Relaxed structures from a DFT study of a Si vacancy near the interface of pseudomorphic Ge on Si(001)

They can include metastable forms and reference structures, such as a clean host or a free molecule. Learned potentials proposed many of the starting structures, and made any amorphous part.

A periodic cell (Ge120Si119), relaxed in r2SCAN:
239
Lattice="12.174 0 0 0 12.174 0 0 0 33.8162" pbc="T T T"
Ge 7.914 0.609 0.705
Ge 11.567 1.826 0.701
Ge 3.048 3.043 0.696
Ge 6.696 4.262 0.699
Ge 10.345 5.477 0.698
Ge 1.819 6.696 0.696
Ge 5.475 7.913 0.702
Ge 9.127 9.13 0.705
Ge 0.606 10.347 0.704
Ge 4.261 11.566 0.705
Ge -0.001 0.001 2.171
Ge 3.652 1.219 2.17
Ge 7.304 2.437 2.17
Ge 10.956 3.652 2.168
Ge 2.434 4.87 2.163
Ge 6.086 6.087 2.169
Ge 9.738 7.302 2.17
Ge 1.215 8.52 2.17
Ge 4.868 9.739 2.171
Ge 8.52 10.957 2.173
Ge 1.826 0.61 3.632
Ge 5.478 1.828 3.632
Ge 9.13 3.045 3.631
Ge 0.609 4.261 3.628
Ge 4.258 5.479 3.628
Ge 7.912 6.695 3.631
Ge 11.564 7.911 3.632
Ge 3.041 9.13 3.632
Ge 6.694 10.348 3.633
Ge 10.347 11.566 3.633
Ge 6.086 0.002 5.096
Ge 9.738 1.219 5.096
Ge 1.217 2.436 5.096
Ge 4.867 3.655 5.096
Ge 8.521 4.87 5.096
Ge 0.001 6.085 5.096
Ge 3.651 7.304 5.096
Ge 7.304 8.521 5.096
Ge 10.956 9.738 5.096
Ge 2.434 10.957 5.096
Ge 7.912 0.611 6.559
Ge 11.564 1.828 6.559
Ge 3.041 3.046 6.56
Ge 6.694 4.262 6.559
Ge 10.348 5.478 6.559
Ge 1.826 6.694 6.56
Ge 5.477 7.912 6.559
Ge 9.13 9.13 6.559
Ge 0.608 10.348 6.559
Ge 4.26 11.566 6.559
Ge 0 0.002 8.022
Ge 3.653 1.22 8.024
Ge 7.305 2.438 8.025
Ge 10.956 3.653 8.026
Ge 2.434 4.87 8.03
Ge 6.086 6.087 8.026
Ge 9.737 7.303 8.025
Ge 1.215 8.521 8.024
Ge 4.868 9.739 8.023
Ge 8.521 10.957 8.023
Ge 1.827 0.611 9.485
Ge 5.479 1.828 9.488
Ge 9.131 3.046 9.49
Ge 0.605 4.265 9.492
Ge 4.264 5.475 9.493
Ge 7.912 6.695 9.49
Ge 11.563 7.913 9.488
Ge 3.041 9.13 9.485
Ge 6.695 10.347 9.485
Ge 10.347 11.568 9.485
Ge 6.088 0 10.949
Ge 10.954 9.741 10.949
Ge 2.434 10.957 10.947
Ge 9.741 1.219 10.953
Ge 1.22 2.438 10.952
Ge 4.878 3.651 10.962
Ge 8.521 4.871 10.96
Ge 12.164 6.09 10.962
Ge 3.647 7.303 10.952
Ge 7.302 8.523 10.953
Ge 7.914 0.605 12.415
Ge 11.569 1.83 12.414
Ge 3.047 3.045 12.418
Ge 6.706 4.252 12.433
Ge 10.336 5.489 12.433
Ge 1.821 6.696 12.418
Ge 5.473 7.912 12.413
Ge 9.129 9.136 12.415
Ge 0.607 10.35 12.408
Ge 4.261 11.565 12.408
Ge 0.004 0.001 13.875
Ge 3.655 1.215 13.877
Ge 7.321 2.417 13.899
Ge 10.959 3.654 13.883
Ge 2.434 4.871 13.886
Ge 6.083 6.088 13.882
Ge 9.72 7.324 13.9
Ge 1.213 8.526 13.877
Ge 4.864 9.74 13.875
Ge 8.521 10.957 13.886
Ge 1.831 0.602 15.337
Ge 5.478 1.816 15.345
Ge 0.609 4.258 15.347
Ge 4.258 5.484 15.346
Ge 11.564 7.925 15.345
Ge 3.037 9.14 15.336
Ge 6.686 10.348 15.34
Ge 10.356 11.566 15.339
Ge 9.159 3.021 15.361
Ge 7.883 6.721 15.361
Ge 9.799 1.196 16.85
Ge 1.224 2.423 16.809
Ge 4.87 3.648 16.802
Ge 8.521 4.871 16.778
Ge 12.172 6.094 16.803
Ge 3.643 7.319 16.81
Ge 10.96 9.752 16.82
Ge 2.434 10.958 16.818
Ge 6.082 12.163 16.82
Ge 7.242 8.545 16.851
Si 7.926 0.609 18.199
Si 3.043 3.041 18.206
Si 6.697 4.285 18.183
Si 10.344 5.456 18.183
Si 1.825 6.702 18.208
Si 9.115 9.132 18.199
Si 0.62 10.346 18.242
Si 4.248 11.569 18.243
Si 11.653 1.766 18.29
Si 5.388 7.976 18.291
Si 7.339 2.466 19.524
Si 10.981 3.636 19.547
Si 2.434 4.871 19.543
Si 6.061 6.105 19.548
Si 9.703 7.275 19.524
Si 3.672 1.236 19.586
Si 1.195 8.507 19.589
Si 8.521 10.957 19.558
Si 4.7 9.794 19.725
Si 0.166 12.122 19.722
Si 5.524 1.878 20.875
Si 9.153 3.043 20.9
Si 0.626 4.245 20.898
Si 4.242 5.497 20.899
Si 7.889 6.697 20.9
Si 11.517 7.863 20.875
Si 6.662 10.373 20.914
Si 10.38 11.541 20.915
Si 2.095 0.505 21.179
Si 2.77 9.238 21.186
Si 6.069 0.05 22.241
Si 9.753 1.207 22.248
Si 8.521 4.87 22.249
Si 7.289 8.534 22.249
Si 10.973 9.69 22.242
Si 1.265 2.425 22.262
Si 4.869 3.678 22.256
Si -0.001 6.063 22.257
Si 3.602 7.316 22.265
Si 0.83 10.188 23.33
Si 4.043 11.721 23.333
Si 7.911 0.623 23.602
Si 11.602 1.793 23.591
Si 3.05 3.086 23.632
Si 6.693 4.284 23.609
Si 10.349 5.455 23.61
Si 1.818 6.652 23.634
Si 5.441 7.946 23.593
Si 9.131 9.116 23.603
Si 4.74 9.854 24.789
Si 0.131 12.059 24.786
Si 3.656 1.233 24.925
Si 1.212 8.506 24.927
Si 8.521 10.957 24.938
Si 7.31 2.45 24.959
Si 10.971 3.621 24.957
Si 2.434 4.869 25.001
Si 6.072 6.118 24.957
Si 9.732 7.289 24.96
Si 6.621 10.382 26.218
Si 10.424 11.531 26.216
Si 1.832 0.59 26.268
Si 5.483 1.828 26.3
Si 9.142 3.039 26.314
Si 0.603 4.246 26.33
Si 4.265 5.492 26.33
Si 7.901 6.7 26.315
Si 11.559 7.91 26.302
Si 3.037 9.149 26.268
Si 9.782 1.184 27.619
Si 7.261 8.555 27.619
Si 1.215 2.405 27.657
Si 4.869 3.65 27.669
Si 8.521 4.869 27.671
Si -0.001 6.088 27.669
Si 3.654 7.333 27.657
Si 10.96 9.741 27.651
Si 2.434 10.956 27.654
Si 6.083 12.172 27.651
Si 7.937 0.59 28.99
Si 11.567 1.814 29.023
Si 3.04 3.032 29.02
Si 6.698 4.254 29.03
Si 10.344 5.484 29.03
Si 1.828 6.707 29.02
Si 5.475 7.925 29.024
Si 9.106 9.149 28.991
Si 0.609 10.349 29.021
Si 4.259 11.564 29.021
Si 3.655 1.213 30.389
Si 7.32 2.419 30.369
Si 10.956 3.649 30.383
Si 2.434 4.869 30.376
Si 6.085 6.09 30.382
Si 9.722 7.32 30.369
Si 1.213 8.526 30.389
Si 4.868 9.744 30.392
Si 8.521 10.957 30.383
Si 0 12.169 30.392
Si 5.49 1.819 31.742
Si 9.133 3.039 31.748
Si 0.609 4.262 31.745
Si 4.259 5.477 31.745
Si 7.909 6.7 31.748
Si 11.552 7.92 31.742
Si 1.828 0.607 31.754
Si 3.04 9.132 31.754
Si 6.696 10.351 31.753
Si 10.346 11.563 31.753
Si 6.089 0 33.114
Si 9.74 1.216 33.112
Si 1.219 2.437 33.109
Si 4.876 3.65 33.101
Si 8.521 4.869 33.104
Si 12.165 6.089 33.101
Si 3.649 7.302 33.109
Si 7.301 8.523 33.112
Si 10.952 9.739 33.114
Si 2.434 10.956 33.116

A periodic cell (Ge120Si119), relaxed in r2SCAN:
239
Lattice="12.174 0 0 0 12.174 0 0 0 33.8162" pbc="T T T"
Ge 7.91 0.616 0.694
Ge 11.561 1.834 0.701
Ge 3.042 3.051 0.702
Ge 6.693 4.269 0.699
Ge 10.343 5.486 0.7
Ge 1.823 6.704 0.703
Ge 5.477 7.921 0.701
Ge 9.127 9.138 0.699
Ge 0.605 10.356 0.702
Ge 4.259 11.573 0.701
Ge 12.17 0.009 2.169
Ge 3.65 1.225 2.169
Ge 7.301 2.441 2.165
Ge 10.951 3.659 2.169
Ge 2.432 4.877 2.17
Ge 6.085 6.094 2.168
Ge 9.735 7.313 2.168
Ge 1.214 8.53 2.171
Ge 4.868 9.747 2.169
Ge 8.519 10.966 2.166
Ge 1.823 0.616 3.63
Ge 5.477 1.833 3.63
Ge 9.125 3.049 3.63
Ge 0.604 4.268 3.63
Ge 4.259 5.486 3.63
Ge 7.91 6.703 3.631
Ge 11.561 7.92 3.631
Ge 3.042 9.138 3.63
Ge 6.694 10.357 3.631
Ge 10.344 11.573 3.63
Ge 6.085 0.009 5.097
Ge 9.734 1.223 5.097
Ge 1.214 2.443 5.095
Ge 4.868 3.66 5.095
Ge 8.518 4.877 5.095
Ge 12.169 6.094 5.095
Ge 3.65 7.312 5.095
Ge 7.301 8.53 5.095
Ge 10.951 9.746 5.095
Ge 2.431 10.964 5.095
Ge 7.91 0.616 6.565
Ge 11.561 1.835 6.558
Ge 3.042 3.05 6.556
Ge 6.694 4.268 6.56
Ge 10.343 5.486 6.56
Ge 1.823 6.703 6.556
Ge 5.477 7.919 6.56
Ge 9.126 9.137 6.56
Ge 0.604 10.355 6.557
Ge 4.258 11.571 6.558
Ge 12.168 0.007 8.021
Ge 3.651 1.224 8.021
Ge 7.305 2.446 8.029
Ge 10.953 3.661 8.024
Ge 2.434 4.878 8.02
Ge 6.086 6.094 8.027
Ge 9.733 7.312 8.027
Ge 1.211 8.527 8.02
Ge 4.865 9.744 8.024
Ge 8.513 10.959 8.029
Ge 1.822 0.616 9.48
Ge 5.477 1.83 9.485
Ge 9.131 3.059 9.496
Ge 0.608 4.27 9.483
Ge 4.257 5.484 9.488
Ge 7.91 6.702 9.496
Ge 11.562 7.92 9.488
Ge 3.037 9.136 9.483
Ge 6.688 10.346 9.496
Ge 10.341 11.575 9.485
Ge 1.215 2.442 10.944
Ge 4.867 3.656 10.948
Ge 10.951 9.749 10.948
Ge 2.429 10.963 10.944
Ge 6.083 0.004 10.953
Ge 9.735 1.226 10.954
Ge 8.529 4.886 10.97
Ge 0.001 6.094 10.951
Ge 3.643 7.31 10.951
Ge 7.288 8.518 10.97
Ge 7.909 0.615 12.42
Ge 11.565 1.835 12.409
Ge 3.039 3.046 12.409
Ge 6.69 4.265 12.415
Ge 10.363 5.498 12.434
Ge 1.822 6.702 12.422
Ge 5.455 7.905 12.435
Ge 9.128 9.139 12.414
Ge 0.605 10.358 12.408
Ge 4.253 11.57 12.409
Ge 0.004 0.011 13.873
Ge 3.639 1.219 13.873
Ge 7.295 2.441 13.882
Ge 10.964 3.656 13.882
Ge 2.43 4.867 13.878
Ge 6.058 6.064 13.898
Ge 9.758 7.338 13.896
Ge 1.213 8.537 13.877
Ge 4.853 9.748 13.882
Ge 8.521 10.963 13.881
Ge 1.822 0.615 15.348
Ge 5.459 1.828 15.34
Ge 9.129 3.05 15.332
Ge 7.909 6.702 15.308
Ge 3.029 9.142 15.349
Ge 6.688 10.354 15.332
Ge 10.358 11.577 15.339
Ge 0.614 4.261 15.351
Ge 4.233 5.424 15.382
Ge 11.583 7.978 15.379
Ge 6.078 0.008 16.796
Ge 9.738 1.223 16.795
Ge 1.211 2.429 16.833
Ge 8.49 4.877 16.772
Ge 12.167 6.105 16.789
Ge 3.651 7.298 16.789
Ge 7.328 8.527 16.771
Ge 2.433 10.974 16.832
Ge 4.798 3.567 16.887
Ge 11.016 9.833 16.881
Si 7.908 0.616 18.181
Si 11.546 1.851 18.229
Si 6.672 4.242 18.189
Si 10.31 5.517 18.165
Si 1.822 6.702 18.193
Si 5.508 7.886 18.164
Si 9.145 9.163 18.188
Si 4.271 11.552 18.23
Si 2.981 2.872 18.371
Si 0.659 10.526 18.362
Si 7.275 2.421 19.533
Si 10.899 3.703 19.513
Si 2.403 4.843 19.548
Si 6.083 6.073 19.534
Si 9.736 7.333 19.534
Si 1.24 8.561 19.546
Si 4.92 9.7 19.511
Si 8.541 10.984 19.532
Si 0.108 0.27 19.808
Si 3.53 0.948 19.824
Si 5.456 1.783 20.903
Si 9.097 3.05 20.892
Si 0.553 4.256 20.884
Si 4.245 5.471 20.882
Si 7.909 6.704 20.885
Si 11.573 7.937 20.882
Si 3.092 9.152 20.881
Si 6.721 10.357 20.892
Si 10.361 11.624 20.9
Si 1.069 2.233 21.968
Si 2.583 11.185 21.957
Si 4.831 3.624 22.228
Si 8.493 4.875 22.244
Si 12.154 6.101 22.24
Si 3.664 7.31 22.239
Si 7.326 8.533 22.244
Si 10.989 9.785 22.226
Si 6.126 -0.001 22.269
Si 9.696 1.235 22.269
Si 2.925 2.932 23.428
Si 0.722 10.486 23.421
Si 7.911 0.618 23.636
Si 11.552 1.844 23.558
Si 6.66 4.255 23.592
Si 10.328 5.493 23.594
Si 1.822 6.706 23.575
Si 5.491 7.917 23.594
Si 9.16 9.154 23.591
Si 4.269 11.57 23.557
Si 0.016 0.018 24.9
Si 3.629 1.222 24.901
Si 10.951 3.666 24.935
Si 2.397 4.808 24.858
Si 1.249 8.608 24.854
Si 4.868 9.746 24.933
Si 7.286 2.448 24.966
Si 6.079 6.086 24.95
Si 9.74 7.325 24.95
Si 8.534 10.961 24.965
Si 1.823 0.619 26.287
Si 5.445 1.838 26.292
Si 9.128 3.052 26.303
Si 0.605 4.266 26.286
Si 4.225 5.447 26.255
Si 7.91 6.705 26.307
Si 11.595 7.965 26.253
Si 3.04 9.145 26.285
Si 6.691 10.358 26.302
Si 10.375 11.573 26.291
Si 0.014 6.12 27.626
Si 3.631 7.292 27.626
Si 6.073 0.012 27.654
Si 9.747 1.224 27.655
Si 1.214 2.443 27.655
Si 4.854 3.66 27.658
Si 8.524 4.88 27.665
Si 7.295 8.53 27.664
Si 10.966 9.751 27.658
Si 2.431 10.968 27.655
Si 7.91 0.617 29.01
Si 11.566 1.837 29.023
Si 3.035 3.051 29.026
Si 6.689 4.269 29.017
Si 10.36 5.502 29.004
Si 1.823 6.705 29.017
Si 5.46 7.907 29.004
Si 9.131 9.14 29.016
Si 0.611 10.358 29.026
Si 4.253 11.572 29.023
Si 12.172 0.011 30.387
Si 3.648 1.225 30.387
Si 7.302 2.443 30.378
Si 10.96 3.672 30.376
Si 2.429 4.88 30.386
Si 6.079 6.094 30.381
Si 9.74 7.316 30.381
Si 1.217 8.53 30.386
Si 4.859 9.737 30.376
Si 8.518 10.966 30.379
Si 5.477 1.833 31.747
Si 9.13 3.058 31.74
Si 7.91 6.704 31.742
Si 11.563 7.923 31.75
Si 6.69 10.349 31.74
Si 10.343 11.575 31.747
Si 1.823 0.617 31.754
Si 0.606 4.272 31.752
Si 4.256 5.486 31.75
Si 3.04 9.136 31.752
Si 6.083 0.003 33.103
Si 9.737 1.23 33.103
Si 1.214 2.444 33.111
Si 4.867 3.659 33.108
Si 8.518 4.879 33.105
Si 12.17 6.097 33.112
Si 3.65 7.311 33.112
Si 7.302 8.529 33.105
Si 10.953 9.749 33.108
Si 2.432 10.964 33.112

A periodic cell (Ge120Si119), relaxed in r2SCAN:
239
Lattice="12.174 0 0 0 12.174 0 0 0 33.8162" pbc="T T T"
Ge 7.916 0.615 0.694
Ge 11.564 1.831 0.7
Ge 3.044 3.047 0.703
Ge 6.697 4.263 0.697
Ge 10.345 5.481 0.697
Ge 1.824 6.698 0.703
Ge 5.478 7.914 0.7
Ge 9.126 9.13 0.695
Ge 0.606 10.351 0.703
Ge 4.262 11.567 0.703
Ge 12.171 0.004 2.169
Ge 3.652 1.22 2.17
Ge 7.303 2.437 2.166
Ge 10.953 3.655 2.167
Ge 2.433 4.872 2.171
Ge 6.087 6.088 2.167
Ge 9.737 7.307 2.167
Ge 1.215 8.524 2.171
Ge 4.869 9.74 2.169
Ge 8.52 10.959 2.162
Ge 1.824 0.611 3.63
Ge 5.478 1.829 3.63
Ge 9.128 3.045 3.63
Ge 0.605 4.263 3.63
Ge 4.261 5.481 3.63
Ge 7.912 6.699 3.63
Ge 11.562 7.915 3.63
Ge 3.042 9.133 3.63
Ge 6.696 10.351 3.628
Ge 10.344 11.566 3.628
Ge 6.086 0.002 5.095
Ge 9.735 1.217 5.095
Ge 1.214 2.437 5.094
Ge 4.868 3.655 5.094
Ge 8.52 4.872 5.094
Ge 12.17 6.089 5.095
Ge 3.651 7.307 5.094
Ge 7.304 8.526 5.095
Ge 10.953 9.742 5.095
Ge 2.432 10.959 5.095
Ge 7.91 0.608 6.561
Ge 11.561 1.828 6.557
Ge 3.042 3.045 6.556
Ge 6.695 4.262 6.558
Ge 10.344 5.48 6.559
Ge 1.824 6.698 6.556
Ge 5.478 7.915 6.558
Ge 9.129 9.134 6.561
Ge 0.605 10.35 6.558
Ge 4.259 11.566 6.558
Ge 12.169 0.003 8.023
Ge 3.651 1.219 8.021
Ge 7.302 2.437 8.024
Ge 10.951 3.654 8.023
Ge 2.432 4.871 8.019
Ge 6.086 6.088 8.023
Ge 9.736 7.306 8.024
Ge 1.213 8.523 8.022
Ge 4.868 9.74 8.023
Ge 8.519 10.958 8.031
Ge 1.823 0.611 9.483
Ge 5.476 1.825 9.487
Ge 9.127 3.045 9.49
Ge 0.605 4.265 9.483
Ge 4.259 5.477 9.483
Ge 7.911 6.696 9.491
Ge 11.561 7.916 9.487
Ge 3.041 9.131 9.483
Ge 6.692 10.342 9.493
Ge 10.346 11.573 9.493
Ge 1.214 2.439 10.946
Ge 12.172 6.089 10.95
Ge 3.649 7.302 10.946
Ge 2.431 10.958 10.945
Ge 6.087 0 10.952
Ge 9.74 1.227 10.962
Ge 4.865 3.652 10.95
Ge 8.519 4.87 10.958
Ge 7.297 8.514 10.962
Ge 10.95 9.742 10.952
Ge 7.911 0.607 12.42
Ge 11.571 1.84 12.423
Ge 3.037 3.044 12.412
Ge 6.688 4.26 12.418
Ge 10.349 5.48 12.418
Ge 1.826 6.696 12.412
Ge 5.466 7.9 12.424
Ge 9.126 9.133 12.42
Ge 0.606 10.351 12.409
Ge 4.257 11.564 12.409
Ge 0 0.003 13.874
Ge 3.643 1.216 13.871
Ge 7.298 2.435 13.881
Ge 10.971 3.67 13.897
Ge 2.431 4.87 13.881
Ge 6.065 6.07 13.898
Ge 9.738 7.305 13.88
Ge 1.219 8.524 13.871
Ge 4.862 9.738 13.874
Ge 8.518 10.957 13.889
Ge 1.824 0.606 15.338
Ge 5.461 1.827 15.335
Ge 9.134 3.043 15.33
Ge 7.903 6.696 15.33
Ge 11.575 7.912 15.335
Ge 3.039 9.133 15.338
Ge 6.68 10.352 15.341
Ge 10.357 11.561 15.34
Ge 0.625 4.286 15.373
Ge 4.237 5.45 15.374
Ge 6.05 0.004 16.805
Ge 9.736 1.215 16.795
Ge 1.214 2.428 16.813
Ge 8.518 4.87 16.788
Ge 0.033 6.133 16.85
Ge 3.649 7.311 16.812
Ge 7.3 8.524 16.795
Ge 10.985 9.736 16.804
Ge 2.431 10.957 16.812
Ge 4.828 3.604 16.853
Si 7.892 0.614 18.174
Si 11.559 1.828 18.209
Si 6.689 4.25 18.192
Si 10.348 5.49 18.192
Si 5.478 7.91 18.207
Si 9.144 9.127 18.175
Si 0.625 10.353 18.241
Si 4.237 11.558 18.243
Si 3 2.96 18.295
Si 1.862 6.772 18.289
Si 7.269 2.421 19.545
Si 10.937 3.658 19.543
Si 6.101 6.083 19.543
Si 9.768 7.32 19.545
Si 8.515 10.957 19.498
Si 12.156 0.003 19.581
Si 2.433 4.869 19.564
Si 4.877 9.733 19.581
Si 3.53 1.081 19.726
Si 1.331 8.649 19.715
Si 5.441 1.79 20.913
Si 9.103 3.042 20.895
Si 0.591 4.263 20.9
Si 4.275 5.477 20.899
Si 7.935 6.701 20.895
Si 11.597 7.951 20.91
Si 6.733 10.341 20.87
Si 10.299 11.574 20.869
Si 1.663 0.38 21.189
Si 3.187 9.348 21.174
Si 9.711 1.219 22.247
Si 7.332 8.526 22.247
Si 10.968 9.792 22.236
Si 6.074 12.127 22.241
Si 1.167 2.42 22.261
Si 4.857 3.639 22.256
Si 8.52 4.872 22.253
Si 0.01 6.104 22.256
Si 3.7 7.323 22.257
Si 0.714 10.625 23.323
Si 4.163 11.313 23.348
Si 7.892 0.593 23.606
Si 11.511 1.876 23.627
Si 3.018 3.015 23.592
Si 6.695 4.243 23.603
Si 10.347 5.503 23.602
Si 1.85 6.731 23.589
Si 5.529 7.873 23.625
Si 9.153 9.154 23.605
Si 3.605 1.062 24.794
Si 1.271 8.694 24.781
Si 12.159 0.029 24.918
Si 2.434 4.874 24.946
Si 4.888 9.721 24.922
Si 7.287 2.415 24.956
Si 10.925 3.691 24.978
Si 6.117 6.058 24.977
Si 9.757 7.333 24.955
Si 8.522 10.96 24.963
Si 5.423 1.752 26.228
Si 11.627 8 26.219
Si 1.824 0.602 26.269
Si 9.107 3.048 26.325
Si 0.608 4.278 26.308
Si 4.262 5.469 26.308
Si 7.937 6.699 26.323
Si 3.047 9.147 26.267
Si 6.696 10.349 26.305
Si 10.352 11.571 26.302
Si 1.227 2.435 27.646
Si 4.849 3.605 27.623
Si 0.022 6.146 27.619
Si 3.642 7.313 27.644
Si 2.435 10.96 27.648
Si 9.743 1.222 27.666
Si 8.522 4.874 27.684
Si 7.303 8.524 27.668
Si 10.97 9.751 27.654
Si 6.076 12.17 27.657
Si 7.909 0.611 29.017
Si 11.577 1.829 29.017
Si 3.041 3.039 29.021
Si 6.676 4.241 29.004
Si 10.37 5.508 29.002
Si 1.829 6.708 29.02
Si 5.467 7.918 29.016
Si 9.139 9.136 29.017
Si 0.617 10.355 29.023
Si 4.254 11.565 29.023
Si 0.004 0.006 30.387
Si 3.651 1.217 30.389
Si 7.303 2.436 30.383
Si 10.973 3.67 30.367
Si 2.434 4.874 30.378
Si 6.07 6.078 30.368
Si 9.741 7.311 30.383
Si 1.219 8.529 30.388
Si 4.865 9.741 30.387
Si 8.522 10.96 30.38
Si 9.139 3.055 31.732
Si 0.614 4.266 31.748
Si 4.256 5.48 31.749
Si 7.905 6.691 31.732
Si 6.696 10.348 31.746
Si 10.348 11.571 31.747
Si 1.827 0.612 31.756
Si 5.479 1.827 31.751
Si 11.565 7.919 31.751
Si 3.042 9.134 31.756
Si 6.088 0 33.108
Si 9.742 1.228 33.1
Si 1.218 2.44 33.111
Si 4.868 3.654 33.109
Si 8.521 4.873 33.1
Si 0 6.091 33.108
Si 3.65 7.305 33.112
Si 7.3 8.518 33.1
Si 10.954 9.745 33.109
Si 2.434 10.959 33.115
